Task: estimate the PET-OMAD-S (machine-learned potential) result for Al1 Ga1 In3 P6 Sc1 in C2, No. 5.
Answer: shear modulus (Hill average) 25.14 GPa, Young's modulus (Hill average) 67.39 GPa, highest zone-centre vibration of the computed cell 412.7 cm⁻¹, energy of mixing from In3GaAl2P6 and In3GaSc2P6 in the C222 structure 1.041 meV/atom, Poisson's ratio (Hill average) 0.340 and longitudinal speed of sound in a polycrystal 5.137 km/s

Task: estimate the GGA-PBEsol result for MgZnO2 in Pmmn.
Answer: shear modulus (Hill average) 89.92 GPa, Young's modulus (Hill average) 230.0 GPa, Poisson's ratio (Hill average) 0.279, longitudinal speed of sound in a polycrystal 7.444 km/s, transverse speed of sound in a polycrystal 4.122 km/s and elastic Debye temperature 644.5 K

Q: What does SevenNet-0 (machine-learned potential) give for Ba<sub>6</sub>FO<sub>5</sub> in C2/m?
A: The shear modulus (Hill average) is 27.21 GPa, the Young's modulus (Hill average) is 70.50 GPa, the Poisson's ratio (Hill average) is 0.295, the longitudinal speed of sound in a polycrystal is 4.077 km/s, the transverse speed of sound in a polycrystal is 2.196 km/s and the elastic Debye temperature is 258.0 K.

Q: What does PET-MAD-S 1.6 (machine-learned potential) give for Ca<sub>4</sub>PoTe<sub>3</sub> in Pm-3m?
A: The shear modulus (Hill average) is 26.05 GPa, the Young's modulus (Hill average) is 64.18 GPa, the highest zone-centre vibration of the computed cell is 165.8 cm⁻¹, the energy of mixing from CaPo and CaTe in the Fm-3m structure is 3.055 meV/atom, the Poisson's ratio (Hill average) is 0.232 and the longitudinal speed of sound in a polycrystal is 3.975 km/s.

Q: What does CHGNet 0.3.0 (machine-learned potential) give for barium iron niobate (Ba<sub>2</sub>FeNbO<sub>6</sub>) in Fm-3m (remark: not the ground state)?
A: The shear modulus (Hill average) is 54.17 GPa, the Young's modulus (Hill average) is 142.7 GPa, the elastic constant C11 is 181.7 GPa, the elastic constant C12 is 103.8 GPa, the elastic constant C44 is 67.61 GPa and the Poisson's ratio (Hill average) is 0.317.

Q: What does Stillinger-Weber (force field) give for Zn2Hg3SeTe4 in C2?
A: The shear modulus (Hill average) is 18.00 GPa, the Young's modulus (Hill average) is 48.25 GPa, the highest zone-centre vibration of the computed cell is 295.2 cm⁻¹, the energy of mixing from Zn5SeTe4 and Hg5SeTe4 in the I-4 structure is 5.555 meV/atom, the Poisson's ratio (Hill average) is 0.340 and the longitudinal speed of sound in a polycrystal is 3.199 km/s.

Q: What does PET-OMAD-S (machine-learned potential) give for In<sub>2</sub>LaS<sub>4</sub> in Cmmm?
A: The shear modulus (Hill average) is 20.83 GPa, the Young's modulus (Hill average) is 54.77 GPa, the highest zone-centre vibration of the computed cell is 232.3 cm⁻¹, the Poisson's ratio (Hill average) is 0.315, the longitudinal speed of sound in a polycrystal is 3.921 km/s and the transverse speed of sound in a polycrystal is 2.039 km/s.

Q: What does MACE-MPA-0 (machine-learned potential) give for AlGa<sub>2</sub>O<sub>6</sub>Sc in R3?
A: The shear modulus (Hill average) is 85.07 GPa, the Young's modulus (Hill average) is 222.2 GPa, the highest zone-centre vibration of the computed cell is 657.0 cm⁻¹, the energy of mixing from GaAlO3 and GaScO3 in the R3c structure is 18.77 meV/atom, the Poisson's ratio (Hill average) is 0.306 and the longitudinal speed of sound in a polycrystal is 7.781 km/s.